First-principles data

Compound, Space group, System, Method, Remark, Result
TmPdAs, "Pnma, #62", holes in the valence band, r2SCAN+SOC, "The undoped crystal's own electrons and holes change the coefficient by 10 μV/K or more up to 10¹⁹ per cm³ at 300 K, up to 10²⁰ at 600 K and up to 10²⁰ at 900 K, and the second set's often at heavier doping and lower temperature too. Those values, of which some even have their sign reversed, hang on the gap, and on giving electrons and holes the same relaxation time. r2SCAN usually makes a gap too narrow. In the DFT code and without spin-orbit coupling, HSE06 gives these bands no gap", Seebeck coefficient at 900 K (doping 1e+18 per cm³) -15 μV/K; Seebeck coefficient at 900 K (doping 1e+19 per cm³) -8 μV/K; Seebeck coefficient at 900 K (doping 1e+20 per cm³) 47 μV/K
ordered PbZr0.75Ti0.25O3, "I4mm, #107", holes in the valence band, r2SCAN+SOC, -, Seebeck coefficient at 900 K (doping 1e+18 per cm³) 654 μV/K; Seebeck coefficient at 900 K (doping 1e+19 per cm³) 456 μV/K; Seebeck coefficient at 900 K (doping 1e+20 per cm³) 263 μV/K; Seebeck coefficient at 900 K (doping 1e+21 per cm³) 108 μV/K
NaBeAs, P63/mmc, holes, HSE06+SOC, -, Seebeck coefficient at 900 K (doping 1e+18 per cm³) 648 μV/K; Seebeck coefficient at 900 K (doping 1e+19 per cm³) 451 μV/K; Seebeck coefficient at 900 K (doping 1e+20 per cm³) 265 μV/K; Seebeck coefficient at 900 K (doping 1e+21 per cm³) 126 μV/K
SrYCuSe2S, "Cmcm, #63", holes in the valence band, HSE06+SOC, -, Seebeck coefficient at 900 K (doping 1e+18 per cm³) 678 μV/K; Seebeck coefficient at 900 K (doping 1e+19 per cm³) 480 μV/K; Seebeck coefficient at 900 K (doping 1e+20 per cm³) 289 μV/K; Seebeck coefficient at 900 K (doping 1e+21 per cm³) 131 μV/K
Cu2AlBS4, "I-4, #82", mobile electrons, r2SCAN+SOC, -, Seebeck coefficient at 900 K (doping 1e+18 per cm³) -596 μV/K; Seebeck coefficient at 900 K (doping 1e+19 per cm³) -400 μV/K; Seebeck coefficient at 900 K (doping 1e+20 per cm³) -228 μV/K; Seebeck coefficient at 900 K (doping 1e+21 per cm³) -120 μV/K
ZnIn2SeS3, P2/m, holes, HSE06+SOC, -, Seebeck coefficient at 900 K (doping 1e+18 per cm³) 677 μV/K; Seebeck coefficient at 900 K (doping 1e+19 per cm³) 479 μV/K; Seebeck coefficient at 900 K (doping 1e+20 per cm³) 288 μV/K; Seebeck coefficient at 900 K (doping 1e+21 per cm³) 130 μV/K
ordered Mg0.2Hg0.4Cd0.4Te, "I-4m2, #119", mobile electrons, HSE06+SOC, -, Seebeck coefficient at 900 K (doping 1e+18 per cm³) -328 μV/K; Seebeck coefficient at 900 K (doping 1e+19 per cm³) -158 μV/K
TiO(SO4) (titanyl sulfate), "C2/c, #15", mobile electrons, r2SCAN+SOC, -, Seebeck coefficient at 900 K (doping 1e+18 per cm³) -821 μV/K; Seebeck coefficient at 900 K (doping 1e+19 per cm³) -622 μV/K; Seebeck coefficient at 900 K (doping 1e+20 per cm³) -424 μV/K; Seebeck coefficient at 900 K (doping 1e+21 per cm³) -224 μV/K
KAlH4P4O14, "P-1, #2", mobile electrons, r2SCAN+SOC, -, Seebeck coefficient at 900 K (doping 1e+18 per cm³) -554 μV/K; Seebeck coefficient at 900 K (doping 1e+19 per cm³) -357 μV/K; Seebeck coefficient at 900 K (doping 1e+20 per cm³) -172 μV/K
Sr2PdZrO6, P21/c, holes, r2SCAN+SOC, "The undoped crystal's own electrons and holes change the coefficient by 10 μV/K or more up to 10¹⁸ per cm³ at 900 K, and the second set's often at heavier doping and lower temperature too. Those values hang on the gap, and on giving electrons and holes the same relaxation time. r2SCAN usually makes a gap too narrow. HSE06 gives these bands a gap of 2.92 eV", Seebeck coefficient at 900 K (doping 1e+18 per cm³) 840 μV/K; Seebeck coefficient at 900 K (doping 1e+19 per cm³) 669 μV/K; Seebeck coefficient at 900 K (doping 1e+20 per cm³) 471 μV/K; Seebeck coefficient at 900 K (doping 1e+21 per cm³) 272 μV/K
apatite-type Sr5(AsO4)3F, -, holes in the valence band, HSE06+SOC, "The holes are so heavy that they may hop rather than move in bands, which the calculation assumes", Seebeck coefficient at 900 K (doping 1e+18 per cm³) 847 μV/K; Seebeck coefficient at 900 K (doping 1e+19 per cm³) 649 μV/K; Seebeck coefficient at 900 K (doping 1e+20 per cm³) 451 μV/K; Seebeck coefficient at 900 K (doping 1e+21 per cm³) 253 μV/K
rutile PtO2, P42/mnm, holes, r2SCAN+SOC, "The undoped crystal's own electrons and holes change the coefficient by 10 μV/K or more up to 10²¹ per cm³ at 300 K, up to 10²¹ at 600 K and up to 10²¹ at 900 K, and the second set's often at heavier doping and lower temperature too. Those values, of which some even have their sign reversed, hang on the overlap, and on giving electrons and holes the same relaxation time. r2SCAN can close a real gap. HSE06 gives these bands a gap of 0.74 eV", Seebeck coefficient at 900 K (doping 1e+18 per cm³) -56 μV/K; Seebeck coefficient at 900 K (doping 1e+19 per cm³) -56 μV/K; Seebeck coefficient at 900 K (doping 1e+20 per cm³) -53 μV/K; Seebeck coefficient at 900 K (doping 1e+21 per cm³) -24 μV/K
Ca3MoO6, "R-3, #148", mobile electrons, HSE06+SOC, -, Seebeck coefficient at 900 K (doping 1e+18 per cm³) -795 μV/K; Seebeck coefficient at 900 K (doping 1e+19 per cm³) -597 μV/K; Seebeck coefficient at 900 K (doping 1e+20 per cm³) -398 μV/K; Seebeck coefficient at 900 K (doping 1e+21 per cm³) -202 μV/K
BaSr2As2, "P-3m1, #164", holes in the valence band, HSE06+SOC, -, Seebeck coefficient at 900 K (doping 1e+18 per cm³) 799 μV/K; Seebeck coefficient at 900 K (doping 1e+19 per cm³) 600 μV/K; Seebeck coefficient at 900 K (doping 1e+20 per cm³) 402 μV/K; Seebeck coefficient at 900 K (doping 1e+21 per cm³) 204 μV/K
δ-germanium disulfide, -, holes in the valence band, r2SCAN+SOC, -, Seebeck coefficient at 900 K (doping 1e+18 per cm³) 758 μV/K; Seebeck coefficient at 900 K (doping 1e+19 per cm³) 560 μV/K; Seebeck coefficient at 900 K (doping 1e+20 per cm³) 361 μV/K; Seebeck coefficient at 900 K (doping 1e+21 per cm³) 162 μV/K
BaSr2Sc2O6, I4/mmm, electrons, HSE06+SOC, -, Seebeck coefficient at 900 K (doping 1e+18 per cm³) -635 μV/K; Seebeck coefficient at 900 K (doping 1e+19 per cm³) -436 μV/K; Seebeck coefficient at 900 K (doping 1e+20 per cm³) -238 μV/K; Seebeck coefficient at 900 K (doping 1e+21 per cm³) -60 μV/K